Simulation summary

[PBEsol ΔSCF on HSE06 geometries] SiO2 on the polar faces of 4H-SiC (model 4), O atom (bonded to 1 H at 1.00 Å and 2 Si at 1.75 to 1.78 Å; bonded to the added H; 0.9 Å into the amorphous SiO2 from the interface at the Si face (0001) of 4H-SiC) at a regular C-C bond with added H (charge +1; 0.2 Å into the 4H-SiC from the interface at the Si face (0001) of 4H-SiC) in a stack (remark: atoms' shifts narrowly missed their lab check; one small model of the interface; the passivant doesn't stay bonded at the defect): O 1s chemical shift relative to the same atom in the absence of the defect = 2.98 eV, O 1s initial-state shift referenced to the same atom without the defect = 2.82 eV, ΔEB^final(O 1s), screening term only, vs. the same atom without the defect = 0.16 eV
[PBEsol ΔSCF on r2SCAN geometries] β-gallia, C on the O site (C_O), charge 0, on the O site with 3 Ga at 1.84 to 1.94 Å, atom: O with 1 C at 1.62 Å and 3 Ga at 1.97 to 2.19 Å, 1.6 Å from the defect (remark: such values missed their lab check): ΔEB(O 1s) relative to the same site in the perfect lattice = 1.64 eV, O 1s binding energy minus its site-averaged value in the defect-free lattice = 1.75 eV
[PBEsol ΔSCF on HSE06 geometries] SiO2-on-silicon system with (110) substrate orientation, O atom (bonded to 2 Si at 1.66 to 1.68 Å with an angle of 120°; 1.5 Å from the defect's centre; 0.3 Å into the Si from the interface) at a Si vacancy (charge 0; 1.0 Å into the Si from the interface) in a stack (remark: atoms' shifts narrowly missed their lab check; one small model of the interface; atoms move off their sites; includes this model's interface dipole): O 1s core-electron binding energy shift (ΔCEBE), zeroed at the interior average of the amorphous SiO2 film without the defect = -0.89 eV, O 1s initial-state shift with respect to the average binding energy in the interior of the amorphous SiO2 without the defect = 0.26 eV, final-state contribution to the O 1s core-level shift relative to the mean line inside defect-free amorphous SiO2 = -1.15 eV
[LAK ΔSCF on r2SCAN geometries] a-InGaZnO (In:Ga:Zn = 2:1:1), O atom (neighbours In at 2.08 Å (which has 6 O), In at 2.16 Å (5 O), In at 2.26 Å (5 O), In at 2.26 Å (6 O)), defect-free quenched configuration #3 (remark: not checked against measurements; a learned potential made the glass): EB(O 1s) − ⟨EB(O 1s, defect-free film)⟩ = 0.16 eV
[LAK ΔSCF on r2SCAN geometries] low-density amorphous InGaZnO4 (5.24 g/cm³), O atom (neighbours Ga at 1.85 Å (which has 4 O), Ga at 2.12 Å (4 O), In at 2.17 Å (6 O), In at 2.30 Å (6 O); 2.81 Å from the defect) at an O vacancy holding one H (charge -1; as H on metal; the missing O was bonded to 2 Ga and 1 Zn; nearest metals Zn at 1.5 Å, Ga at 1.7 Å, Ga at 2.1 Å, In at 3.3 Å and In at 3.8 Å) (remark: not checked against measurements; a learned potential made the glass; metals trap two of the electrons, and in HSE06 such forms are almost never as stable as charge +1; without the cell's charged background, about 0.2 eV higher per unit of positive charge): EB(O 1s) − ⟨EB(O 1s, defect-free film)⟩ = -0.21 eV
[r2SCAN ΔSCF on r2SCAN+rVV10 geometries] clean RuAl(110) surface, O atom (bonded to C) of intact adsorbed CO, surface concentration Γ = 1.00 nm⁻² (remark: not checked against measurements): ΔEB(O 1s) relative to C-bonded O in CO gas with the surface's pre-adsorption work function added = -6.17 eV, O 1s BE shift, initial-state part (adsorbate-free surface WF added, reference: O bonded to C in gas-phase CO) = -1.37 eV, O 1s BE shift due to final-state effects, referenced to O bound to C in CO vapor (WF of the adsorbate-free surface added to the BE) = -4.80 eV
[LAK ΔSCF on r2SCAN geometries] a-InGaZnO (In:Ga:Zn = 4:1:1), O atom (neighbours Ga at 1.92 Å (which has 6 O), Zn at 1.95 Å (4 O), In at 2.04 Å (6 O); 3.36 Å from the defect) at an O vacancy holding two H (charge 0; as two H on metals; the missing O was bonded to 3 In and 1 Zn; nearest metals In at 2.1 Å, In at 2.1 Å, In at 2.1 Å, In at 3.3 Å and In at 3.8 Å) (remark: not checked against measurements; a learned potential made the glass; includes a lasting rearrangement of the glass): EB(O 1s) − ⟨EB(O 1s, defect-free film)⟩ = -0.18 eV
[PBEsol ΔSCF on r2SCAN geometries] 4H-silicon carbide [No. 186], As on the Si site adjacent to an interstitial O atom (As_Si–O_i), 4H polytype, charge -1, on the Si site with 4 C at 1.88 to 1.89 Å, atom: O with 3 Si at 1.73 to 1.74 Å, part of the defect (remark: such values missed their lab check): O 1s binding energy minus that of oxygen substituting for carbon in charge state +2 = -4.66 eV
[r2SCAN ΔSCF] amorphous In-Zn oxide (In:Zn = 1:2), O atom (neighbours Zn at 1.99 Å (which has 4 O), Zn at 2.01 Å (4 O), In at 2.14 Å (5 O), In at 2.31 Å (6 O); 2.35 Å from the defect) at interstitial H (charge -1; as H on metal; nearest metals Zn at 1.5 Å, In at 2.2 Å, Zn at 2.5 Å, In at 2.6 Å and Zn at 2.8 Å) (remark: not checked against measurements; a learned potential made the glass; usually not the lowest form at this charge; includes a lasting rearrangement of the glass; without the cell's charged background, about 0.2 eV higher per unit of positive charge): EB(O 1s) − ⟨EB(O 1s, defect-free film)⟩ = -0.02 eV
[r2SCAN ΔSCF on r2SCAN+rVV10 geometries] half-monolayer (2×1) phase of O in triply coordinated sites on Mo(110), O atom (bonded to C, and to 2 Mo of the surface) of intact adsorbed MeCHO, surface concentration Γ = 0.89 nm⁻² (remark: not checked against measurements): core-level O 1s binding-energy shift (relative to O bonded to C in gaseous MeCHO, after adding the adsorbate-free surface's work function) = -2.24 eV, initial-state part of the O 1s shift (relative to O bonded to C in gaseous MeCHO, after adding the adsorbate-free surface's work function) = 1.84 eV, final-state (screening) part of the O 1s shift (relative to O bonded to C in gaseous MeCHO, after adding the adsorbate-free surface's work function) = -4.08 eV
[PBEsol ΔSCF on r2SCAN+rVV10 geometries] Ru(0001) with a quarter monolayer of atomic oxygen adsorbed at hcp hollows in a (2×2) arrangement, O atom (bonded to C, and to Ru of the surface) of intact adsorbed CF3COOH, surface concentration Γ = 0.99 nm⁻² (remark: not checked against measurements): ΔEB(O 1s) relative to C-bonded O in CF3COOH gas with the surface's pre-adsorption work function added = -1.85 eV
[PBEsol ΔSCF on r2SCAN geometries] α-quartz silicon dioxide [No. 154], Si vacancy adjacent to an interstitial H atom (V_Si–H_i), charge -1, atom: O with 1 Si at 1.56 Å, 1.4 Å from the defect (remark: such values missed their lab check): O 1s binding energy shift with respect to the pristine bulk = -3.76 eV
[HSE06 ΔSCF on r2SCAN+rVV10 geometries] monoclinic ZrO2(-111) hydroxylated to 4.5 bridged OH groups/nm², O atom (in C5H7O2; bonded to C, and to Zr of the surface) of reacted acetylacetone (enol) (split into C5H7O2 (on Zr) and H (on O)), surface concentration Γ = 0.75 nm⁻² (remark: not checked against measurements; other products may be lower): O 1s XPS chemical shift from O bound to C in gas-phase acetylacetone (Hacac) = -1.00 eV
[r2SCAN ΔSCF] amorphous In-Ga oxide (In:Ga = 1:1), O atom (neighbours In at 2.09 Å (which has 5 O), In at 2.09 Å (5 O), In at 2.15 Å (6 O); 2.42 Å from the defect) at an O vacancy (charge +2; the missing O was bonded to 3 In and 1 Ga; nearest metals Ga at 2.0 Å, In at 2.3 Å, In at 2.5 Å, In at 2.7 Å and In at 3.3 Å) (remark: not checked against measurements; a learned potential made the glass; without the cell's charged background, about 0.2 eV higher per unit of positive charge): EB(O 1s) − ⟨EB(O 1s, defect-free film)⟩ = -0.17 eV
[LAK ΔSCF on r2SCAN geometries] a-InGaZnO (In:Ga:Zn = 10:1:1), O atom (neighbours Zn at 1.98 Å (which has 5 O), In at 2.19 Å (5 O), In at 2.24 Å (6 O), In at 2.37 Å (6 O); 2.38 Å from the defect) at an O vacancy (charge +2; the missing O was bonded to 2 In and 1 Zn; nearest metals In at 2.1 Å, Zn at 2.2 Å, In at 2.6 Å, In at 3.3 Å and In at 3.4 Å) (remark: not checked against measurements; a learned potential made the glass; without the cell's charged background, about 0.2 eV higher per unit of positive charge): EB(O 1s) − ⟨EB(O 1s, defect-free film)⟩ = -0.27 eV
[HSE06 ΔSCF on r2SCAN geometries] a-InGaZnO (In:Ga:Zn = 1:3:6), O atom (neighbours Ga at 1.84 Å (which has 4 O), Ga at 1.87 Å (5 O), Zn at 1.92 Å (4 O)), defect-free quenched configuration #4 (remark: not checked against measurements; a learned potential made the glass): EB(O 1s) − ⟨EB(O 1s, defect-free film)⟩ = 0.31 eV
[HSE06 ΔSCF on r2SCAN geometries] alpha-quartz GeO2 [P3121], vacancy of Ge, charge -4, atom: O with 2 Ge at 1.75 to 1.92 Å, part of the defect (remark: such values missed their lab check; an unsure alignment): O 1s binding energy shift with respect to the pristine bulk = -3.40 eV
[r2SCAN ΔSCF on HSE06 geometries] a-HfO2/a-Al2O3 stack, O atom (bonded to 3 Hf at 2.06 to 2.22 Å; 3.3 Å from the defect's centre; 2.6 Å into the amorphous HfO2 from the interface) at an O vacancy (charge +2; 0.3 Å into the amorphous Al2O3 from the interface) in a stack (remark: atoms' shifts narrowly missed their lab check; one small model of the interface; includes a wider rearrangement of the stack; atoms move off their sites; the defect has rebonded away from its first site; not converged with the cell's size): O 1s core-electron binding energy shift (ΔCEBE), zeroed at the interior average of the amorphous HfO2 film without the defect = 0.82 eV
[PBEsol ΔSCF on r2SCAN+rVV10 geometries] hydroxylated hexagonal La2O3(0001), with 10.0 OH per nm², surface O atom (bonded to 3 La, and to Hf of the adsorbate; 0.9 Å below the adsorbate-free surface's top heavy atom) beside the adsorbed product of the step O-H* + HfCl4 → O-HfCl3* + HCl, coverage 0.83 per nm² (remark: its lab check passed, but had no case like this; one of several forms of this termination; the surface is metastable, as it has a lower form; the substrate's O line converged slowly; the product may have lower forms; a little less sure, as it converged slowly): ΔBE(O 1s) vs. the substrate peak = 0.92 eV
[LAK ΔSCF on r2SCAN geometries] a-In-Ga-O (cation ratio In:Ga = 1:5), O atom (neighbours Ga at 1.87 Å (which has 4 O), Ga at 2.01 Å (5 O), Ga at 2.09 Å (5 O), In at 2.34 Å (6 O); 2.43 Å from the defect) at interstitial H (charge -1; as H on metal; nearest metals Ga at 1.7 Å, In at 2.3 Å, Ga at 2.5 Å, In at 2.8 Å and In at 3.1 Å) (remark: not checked against measurements; a learned potential made the glass; usually not the lowest form at this charge; without the cell's charged background, about 0.2 eV higher per unit of positive charge): EB(O 1s) − ⟨EB(O 1s, defect-free film)⟩ = -0.40 eV
[r2SCAN ΔSCF on r2SCAN+rVV10 geometries] bare NiAl(110), O atom (in C5CrO5; bonded to C; one of 4 alike) of reacted Cr(CO)6 (split into C5CrO5 (on Al and Ni) and CO (on Ni)), coverage 1.08 per nm² (remark: not checked against measurements; other products may be lower): ΔEB(O 1s) relative to C-bonded O in Cr(CO)6 gas with the surface's pre-adsorption work function added = -3.16 eV, O 1s BE shift, initial-state part (adsorbate-free surface WF added, reference: O bonded to C in gas-phase Cr(CO)6) = -0.71 eV, O 1s BE shift due to final-state effects, referenced to O bound to C in Cr(CO)6 vapor (WF of the adsorbate-free surface added to the BE) = -2.45 eV
[PBEsol ΔSCF on r2SCAN+rVV10 geometries] bare TiSi2 (001) substrate (C54 phase), O atom (in OH; bonded to H, and to Si and Ti of the surface; donating an H bond to O) of reacted H2O2 (split into OH (on Ti) and OH (on Si and Ti)), surface concentration Γ = 0.64 nm⁻² (remark: not checked against measurements; the thin slab distorts; the surface is metastable, as it has a lower form; other products may be lower): O 1s XPS chemical shift with respect to O bonded to H and O in H2O2 gas, with the work function of the surface before adsorption added = -4.81 eV
[HSE06 ΔSCF on r2SCAN geometries] a-InGaZnO (In:Ga:Zn = 1:2:1), O atom (neighbours Ga at 1.84 Å (which has 4 O), Ga at 1.86 Å (4 O), Zn at 1.90 Å (4 O); 2.65 Å from the defect) at an O vacancy holding one H (charge +1; as H on metal; the missing O was bonded to 3 Ga; nearest metals Ga at 1.7 Å, Ga at 2.7 Å, Zn at 3.2 Å, Ga at 3.3 Å and Zn at 3.5 Å) (remark: not checked against measurements; a learned potential made the glass; without the cell's charged background, about 0.2 eV higher per unit of positive charge): EB(O 1s) − ⟨EB(O 1s, defect-free film)⟩ = 0.55 eV
[r2SCAN ΔSCF on HSE06 geometries] m-HfO2(001)/a-SiO2 heterostructure, O atom (bonded to 3 Si at 1.82 to 1.83 Å; 5.0 Å from the defect's centre; 3.3 Å into the amorphous SiO2 from the interface) at an O vacancy (charge +2; 0.5 Å into the monoclinic HfO2 from the interface) in a stack (remark: atoms' shifts narrowly missed their lab check; one small model of the interface; atoms move off their sites; includes this model's interface dipole; not converged with the cell's size): O 1s XPS chemical shift from the mean line inside the monoclinic HfO2 layer of the defect-free stack = 4.46 eV